Computed values

Sc2HfC2Cl2 [R-3m] by r2SCAN+rVV10 => total magnetic moment per atom 0.00 μB per atom
molybdenum phosphide (MoP6) [#65] by r²SCAN => total magnetic moment per atom 0.00 μB per atom
Na2HgPb intermetallic [#194] by r²SCAN => total magnetic moment per atom 0.00 μB per atom
lanthanum nickel gallium arsenide (LaNi4Ga2As2) [#139] by r²SCAN => total magnetic moment per atom 0.00 μB per atom